Simulation summary

- the reaction Ir(C2H4)2Cp(g) + 1/2 H2(g) → Ir(s) + CpH(g) + 2 C2H4(g): rev-vdW-DF2 (remark: this method missed its lab check, putting depositions too far uphill) electronic contribution to the reaction energy -0.08 eV, ΔG_rxn (200 °C, each gas at 1 bar) -1.34 eV, ΔG_rxn (300 °C, each gas at 1 bar) -1.60 eV, ΔG_rxn (400 °C, each gas at 1 bar) -1.84 eV
- the reaction NbF5(g) + 13/2 SiH2I2(g) → NbSi2(s) + 5/4 SiF4(g) + 13/4 SiI4(g) + 13/2 H2(g): r²SCAN+rVV10//rev-vdW-DF2 (remark: this method missed its lab check, putting depositions too far uphill) electronic contribution to the reaction energy -3.80 eV, ΔG_rxn (200 °C, each gas at 1 bar) -4.92 eV, ΔG_rxn (300 °C, each gas at 1 bar) -5.12 eV, ΔG_rxn (400 °C, each gas at 1 bar) -5.33 eV
- reaction 2 Ni(EtCp)2(g) + 1/2 Si2Cl6(g) + 7/2 H2(g) → Ni2Si(s) + 4 EtCpH(g) + 3 HCl(g), EtCpH: 1-ethylcyclopentadiene: r²SCAN+rVV10//rev-vdW-DF2 (remark: this method missed its lab check, putting depositions too far uphill) electronic contribution to the reaction energy -0.48 eV, ΔG_rxn (200 °C, each gas at 1 bar) -1.20 eV, ΔG_rxn (300 °C, each gas at 1 bar) -1.40 eV, ΔG_rxn (400 °C, each gas at 1 bar) -1.59 eV
- reaction 2 Ru(dmbd)(CO)3(g) + 9 SiH2Cl2(g) → Ru2Si3(s) + 6 SiHCl3(g) + 4 CH3CCH(g) + 6 CO(g) + 8 H2(g), dmbd: 2,3-dimethylbutadiene: optB88-vdW//rev-vdW-DF2 (remark: this method missed its lab check, putting depositions too far uphill) electronic contribution to the reaction energy 9.85 eV, ΔG_rxn (200 °C, each gas at 1 bar) 0.31 eV, ΔG_rxn (300 °C, each gas at 1 bar) -1.41 eV, ΔG_rxn (400 °C, each gas at 1 bar) -3.13 eV
- reaction Mo(PhMe)2(g) + 10 CH3OH(g) → Mo(s) + 10 CO(g) + 14 CH4(g): rev-vdW-DF2 (remark: this method missed its lab check, putting depositions too far uphill) electronic contribution to the reaction energy 0.66 eV, ΔG_rxn (200 °C, each gas at 1 bar) -9.50 eV, ΔG_rxn (300 °C, each gas at 1 bar) -11.32 eV, ΔG_rxn (400 °C, each gas at 1 bar) -13.11 eV
- reaction 16 TiAl(s) + Al(CH3)3(g) → 17/2 TiAl2(s) + 9/2 TiH2(s) + 3 TiC(s): r²SCAN+rVV10//rev-vdW-DF2 (remark: this method missed its lab check, putting depositions too far uphill) electronic contribution to the reaction energy -10.26 eV, ΔG_rxn (200 °C, each gas at 1 bar) -8.85 eV, ΔG_rxn (300 °C, each gas at 1 bar) -8.44 eV, ΔG_rxn (400 °C, each gas at 1 bar) -8.05 eV
- reaction 11/3 CoAl(s) + Co(CO)3(NO)(g) → 4/3 Al2O3(s) + AlN(s) + 14/3 Co(s) + 3 C(s): r²SCAN+rVV10//rev-vdW-DF2 (remark: this method missed its lab check, putting depositions too far uphill) electronic contribution to the reaction energy -17.53 eV, ΔG_rxn (200 °C, each gas at 1 bar) -15.76 eV, ΔG_rxn (300 °C, each gas at 1 bar) -15.41 eV, ΔG_rxn (400 °C, each gas at 1 bar) -15.05 eV
- the reaction Rh(CH2CHCH2)(CO)2(g) + 1/4 N2H4(g) → Rh(s) + CH3CHCH2(g) + 2 CO(g) + 1/4 N2(g): r²SCAN+rVV10//rev-vdW-DF2 (remark: this method missed its lab check, putting depositions too far uphill) electronic contribution to the reaction energy 0.68 eV, ΔG_rxn (200 °C, each gas at 1 bar) -0.80 eV, ΔG_rxn (300 °C, each gas at 1 bar) -1.09 eV, ΔG_rxn (400 °C, each gas at 1 bar) -1.36 eV
- reaction 4 CuAl2(s) + [CuI]3(g) → AlI3(s) + 7 CuAl(s): optB88-vdW//rev-vdW-DF2 (remark: this method missed its lab check, putting depositions too far uphill) electronic contribution to the reaction energy -4.88 eV, ΔG_rxn (200 °C, each gas at 1 bar) -3.74 eV, ΔG_rxn (300 °C, each gas at 1 bar) -3.52 eV, ΔG_rxn (400 °C, each gas at 1 bar) -3.29 eV
- reaction Ni(iPr-dad)2(g) + SiH3CH3(g) → NiSi(s) + 11/3 CH3CCH(g) + 2 CH3CN(g) + 2 HCN(g) + 23/3 H2(g), iPr-dad: 1,4-diisopropyl-1,4-diazabutadiene: rev-vdW-DF2 (remark: this method missed its lab check, putting depositions too far uphill) electronic contribution to the reaction energy 13.75 eV, ΔG_rxn (200 °C, each gas at 1 bar) 2.16 eV, ΔG_rxn (300 °C, each gas at 1 bar) 0.17 eV, ΔG_rxn (400 °C, each gas at 1 bar) -1.85 eV
- reaction 3/2 Al(CH3CH(CH2)CH3)3(g) + CoCp2(g) → CoAl(s) + 1/2 AlCp(g) + 3/2 CpH(g) + 3/2 CH3CH(CH3)CH3(g) + 3 CH3C(CH2)CH3(g): optB88-vdW//rev-vdW-DF2 (remark: this method missed its lab check, putting depositions too far uphill) electronic contribution to the reaction energy -0.04 eV, ΔG_rxn (200 °C, each gas at 1 bar) -3.11 eV, ΔG_rxn (300 °C, each gas at 1 bar) -3.70 eV, ΔG_rxn (400 °C, each gas at 1 bar) -4.29 eV
- the reaction Ni(EtCp)2(g) + 2 SiH3CH3(g) → NiSi2(s) + 2 cyclo[C(CCH2)CHCHCHCH](g) + 6 H2(g) + 2 CH3(g): r²SCAN+rVV10//rev-vdW-DF2 (remark: this method missed its lab check, putting depositions too far uphill) electronic contribution to the reaction energy 8.94 eV, ΔG_rxn (200 °C, each gas at 1 bar) 3.51 eV, ΔG_rxn (300 °C, each gas at 1 bar) 2.60 eV, ΔG_rxn (400 °C, each gas at 1 bar) 1.68 eV